Computed values

At the MACE-MPA-0 (machine-learned potential) level, Mn5Fe6Si (Immm) shows a bulk modulus B_0 of 121 GPa.
According to DFT-LDA, MgRh2CoC (P4/mmm) has a magnetic moment of 0.00 μB per atom.